Computed values

formula  symmetry  case  theory  result
Hf5Ge3  P63/mcm, hexagonal  -1.5% biaxial strain parallel to (10-10), zero out-of-plane strain  PET-OMat-S (machine-learned potential)  strain energy 8.007 meV per atom; average of the two in-plane principal stresses (tension taken as positive) -4.596 GPa
RbYOTe  Pmm2, orthorhombic  (001)-plane biaxial strain: -1.5%  DFT (PBEsol)  strain energy 2.443 meV per atom; average of the two in-plane principal stresses (tension taken as positive) -0.756 GPa
Ga3Al3AsP5  P1, triclinic  [100], [001] shear strain component = +1.5%  DFT (PBE)  strain energy 0.890 meV per atom; τ_shear 0.895 GPa
La2Y2N3F3  Pm  -1.6% uniaxial strain along [001]  SevenNet-0 (machine-learned potential)  strain energy 1.073 meV per atom; uniaxial stress (+ tensile, − compressive) -1.237 GPa
NaBa3N  P63/mmc, hexagonal  [0001], [1-100] shear strain component = +4.5%  PET-MAD-S 1.6 (machine-learned potential)  strain energy 0.875 meV per atom; τ_shear 0.152 GPa
Pb6CdZnSe8  P2/m, monoclinic  (001)-plane biaxial strain: -1.5%  GFN1-xTB (tight binding)  strain energy 2.629 meV per atom; average of the two in-plane principal stresses (tension taken as positive) -1.144 GPa
anti-Ruddlesden-Popper Sr4Sb2O  I4/mmm, tetragonal  [100], [001] shear strain component = +4.5%  PET-OMat-S (machine-learned potential)  strain energy 4.840 meV per atom; τ_shear 1.124 GPa
MgCdZnO3  P3m1  +1.5% uniaxial strain along [1-100]  PBE+D3(BJ)  strain energy 1.370 meV per atom; uniaxial stress (+ tensile, − compressive) 2.604 GPa
NaAgSe  P4/nmm, tetragonal  (001)-plane biaxial strain: +1.5%  PBE+D3(BJ)  strain energy 1.879 meV per atom; average of the two in-plane principal stresses (tension taken as positive) 0.954 GPa
Ta2CrC3  Immm, orthorhombic  (001)-plane biaxial strain: +2%  MACE-MPA-0 (machine-learned potential)  strain energy 13.09 meV per atom; average of the two in-plane principal stresses (tension taken as positive) 9.889 GPa
hexagonal zinc monoselenide  -  under uniaxial strain of -0.8% in the [0001] direction  MACE-MPA-0 (machine-learned potential)  strain energy 0.460 meV per atom; uniaxial stress (+ tensile, − compressive) -0.775 GPa
FeMoSi2  P21  +2% biaxial strain in the (001) plane  MACE-MPA-0 (machine-learned potential)  strain energy 8.971 meV per atom; average of the two in-plane principal stresses (tension taken as positive) 5.372 GPa
ZrRuN2  R-3m, rhombohedral  (0001)-plane biaxial strain: +1%  PET-OMAD-S+D3(BJ) (machine-learned potential)  strain energy 5.370 meV per atom; average of the two in-plane principal stresses (tension taken as positive) 7.649 GPa
SnGeSi4N8  Pm  +0.8% biaxial strain in the (001) plane  PET-OMAD-S (machine-learned potential)  strain energy 1.400 meV per atom; average of the two in-plane principal stresses (tension taken as positive) 2.434 GPa
cesium tribromocuprate(II)  C2221, orthorhombic  (010)-plane biaxial strain: -0.5%  DFT (PBEsol)  strain energy 0.201 meV per atom; average of the two in-plane principal stresses (tension taken as positive) -0.166 GPa
Si6GeSn5  Cm, monoclinic  [010], [001] shear strain component = +4.5%  PET-OMat-S (machine-learned potential)  strain energy 4.218 meV per atom; τ_shear 1.053 GPa